DFT results

formula & space group & method & remark & result \\
\hline
Al3Au2Mg2 & C2/m & r²SCAN & - & absorption cross section per unit volume of a small sphere in water from 400 to 700 nm 13 μm²/μm³; absorption cross section per unit volume of a small sphere in water from 700 to 1350 nm 4.0 μm²/μm³ \\
SnFeF6 & P-1 & r2SCAN+U & - & mean atomic spin moment of iron including its induced spin density 4 Bohr magnetons \\
Sm4Si2O7S3 & I41/amd & r²SCAN & - & ΔE(VB1–VB2) 0.00 eV \\
IrBaSb2 & Cmcm & r2SCAN+rVV10 & - & unscreened Drude ħω_p 3.53 eV; lowest of the three principal unscreened plasma energies 2.72 eV; lowest bulk plasmon energy 12.42 eV; opaque-surface solar absorptance α_sol 49 %; T_vis of a 10 nm film 33 %; spectral extent of optical hyperbolicity 0.00 eV \\
BaCu3Mn4O12 & Im-3 & HSE06 & - & maximum absolute site-projected moment within Mn spheres 2.77 Bohr magnetons; maximum absolute site-projected moment within Cu spheres 0.75 Bohr magnetons; maximum absolute site-projected moment within O spheres 0.10 Bohr magnetons \\
Mn6O7F5 & P1 & r2SCAN+U & - & splitting between the top valence band and the next same-spin band 0.30 eV \\
CaGeO3 & C2/c & r²SCAN & - & me* (12° from [001]) 0.40 mₑ; electron eff. mass (12° off the (100) normal) 0.48 mₑ; conduction-band effective mass along b 0.49 mₑ \\
ZnTiHf2 & P4/mmm & r²SCAN & - & average QTAIM atomic volume of Hf 20.6 Å^3; average QTAIM atomic volume of Ti 15.0 Å^3; average QTAIM atomic volume of Zn 20.0 Å^3 \\
Al4Ta2C5 & R-3m & r²SCAN & - & absorptive part of the interband relative permittivity at 3 eV 8.8; absorptive part of the interband relative permittivity at 5 eV 9.2 \\
PmPr4Ce3N8 & R-3m & HSE06 & 4f moments left out & maximum absolute site-projected moment within Ce spheres 0.84 Bohr magnetons \\
PtRh6Mo & P4/mmm & r²SCAN & - & ρλ product along the least favorable axis 7.76 ×10⁻¹⁶ Ω m² \\
SnAu3Ca & P4/nmm & r²SCAN & - & ΔHf -0.5 eV/atom \\
TiCr2La2BaO9 & Cmmm & r2SCAN+U shifted to the HSE06 gap & - & direct absorption edge (α = 1 μm⁻¹) 3.53 eV; computed absorption onset relative to the band gap 0.05 eV; direct absorption edge (α = 10 μm⁻¹) 3.96 eV; optical absorption coefficient for vertical transitions at a wavelength of 589 nm 0.00 per μm; ideal solar cell efficiency for a 0.5 μm thick absorber with direct absorption only 1.2 % \\
Sr2AuGa4Ge3 & P-4m2 & r²SCAN & - & reflectance at a wavelength of 450 nm 57 %; reflectance at a wavelength of 550 nm 60 %; reflectance at a wavelength of 633 nm 64 %; reflectance at a wavelength of 650 nm 63 % \\
Pd2Si3 & P63/mmc & r²SCAN & - & reflection dip wavelength λ_dip 520 nm; reflectivity at the bottom of the spectral dip 42 % \\
Bi3YLa2 & Immm & r2SCAN+rVV10 & - & electron occupation of the 5d subshell per lanthanum atom 2.0; electron occupation of the 4f subshell per lanthanum atom 0.2; lanthanum 4f band centre (filled states only, Fermi level at zero) -1.25 eV; electron occupation of the 4d subshell per yttrium atom 1.8; electron occupation of the 6s subshell per bismuth atom 1.6; bismuth 6s band centre (filled states only, Fermi level at zero) -10.39 eV \\
RhPt2MgO6 & Cmmm & r²SCAN & - & Rh-site μ_spin magnitude (incl. SOC) 0.34 Bohr magnetons; net spin moment with SOC 0.55 μB per formula unit \\
ZnK3RbSb2 & P63/mmc & r2SCAN+rVV10 & - & computed smallest direct gap 1.41 eV; computed band-gap energy (incl. SOC) 1.26 eV \\
Ag3YSe3 & R-3 & r²SCAN & - & electron effective mass in the ab plane 0.21 mₑ; electron effective mass along the c axis 0.14 mₑ \\
Au4LaGe2 & P42/mnm & r²SCAN & - & reflectance at a wavelength of 450 nm 54 %; reflectance at a wavelength of 550 nm 60 %; reflectance at a wavelength of 633 nm 60 %; reflectance at a wavelength of 650 nm 60 % \\
Cu5Pt6Ge & Cmmm & r²SCAN & - & perceptual lightness L* 80; CIELAB red-green coordinate a* 2; colour coordinate b* 0.00; CIELAB chroma C* 2 \\
NiCoTi & P-3m1 & r²SCAN & - & density ρ 7.49 g/cm^3 \\
Ga2BaAs & Cm & r2SCAN+rVV10 & - & arsenic 4s band centre (filled states only, Fermi level at zero) -10.78 eV; electron occupation of the 4p subshell per arsenic atom 4.0; arsenic 4p band centre (filled states only, Fermi level at zero) -2.85 eV \\
SnCo2Sc6 & Immm & r²SCAN & - & ωp 1.40 eV; rms Fermi velocity ⟨v_F²⟩^(1/2) 1.69 ×10⁵ m/s; product of resistivity and mean free path 47.1 ×10⁻¹⁶ Ω m²; min. plasma freq. 1.11 eV; maximum Drude plasma frequency 1.55 eV; product of bulk resistivity and mean free path (ρ0λ) along the optimal axis 38.0 ×10⁻¹⁶ Ω m² \\
NiGeF6 & R-3 & r2SCAN+U shifted to the HSE06 gap & - & direct absorption edge (α = 1 μm⁻¹) 6.56 eV; computed absorption onset relative to the band gap 0.18 eV; direct absorption edge (α = 10 μm⁻¹) 7.95 eV; optical absorption coefficient for vertical transitions at a wavelength of 589 nm 0.00 per μm; ideal solar cell efficiency for a 0.5 μm thick absorber with direct absorption only 0.0 % \\
Na2Cu7O2(SeO3)4Cl4 & P-1 & r2SCAN+U & - & electron occupation of the 3d subshell per copper atom 9.2; DOS-weighted average of E − E_VBM over occupied Cu 3d states -3.38 eV; electron occupation of the 4p subshell per selenium atom 2.1; DOS-weighted average of E − E_VBM over occupied Se 4p states -5.06 eV; electron occupation of the 3p subshell per chlorine atom 5.6; DOS-weighted average of E − E_VBM over occupied Cl 3p states -2.00 eV \\
PtRhMoW & Pmmm & r²SCAN & - & G 166 GPa; elastic modulus (E) 422 GPa; Poisson's ratio 0.27; density ρ 16.1 g/cm^3; bulk modulus B 307 GPa; universal anisotropy index (5G_V/GR + KV/KR − 6) 1.1 \\
AlFe14W & P4/mmm & r²SCAN & - & slope of ln(magnetic moment) vs. ln(volume) 0.76; bulk modulus B 174 GPa \\
In2Sr & Imma & r²SCAN & - & reflectance at a wavelength of 450 nm 63 %; reflectance at a wavelength of 550 nm 63 %; reflectance at a wavelength of 633 nm 59 %; reflectance at a wavelength of 650 nm 59 % \\
Sn2ZnMg2Y & Pmc21 & r²SCAN & - & electron occupation of the 5p subshell per tin atom 3.9; tin 5p band centre (filled states only, Fermi level at zero) -2.85 eV \\
C18H14Cl2PdS2 & P-1 & r2SCAN+rVV10 & - & electron effective mass me* at 9° to [101] 11 mₑ; electron effective mass me* at 17° to [1−1−1] 19 mₑ; electron effective mass me* at 11° to [11−1] 40 mₑ \\
Nb2Te & C2/m & r²SCAN & - & ΔHf -0.3 eV/atom \\